crystal & case & functional & remark & min. d(H···Cl), H-bond with surface O-H as the donor [Å] & maximum change in Si–Cl bond length upon adsorption [Å] & maximum change in Si–C bond length upon adsorption [Å] & maximum change in C–H bond length upon adsorption [Å] \\
\hline
SiMeCl3 adsorbed on amorphous SiO2 with 4.1 OH per nm² & coverage 0.69 per nm², intact & r²SCAN+rVV10 & one small patch, and a learned potential made the glass; the surface is metastable, as it has a lower form & 2.42 & 0.027 & -0.007 & -0.001 \\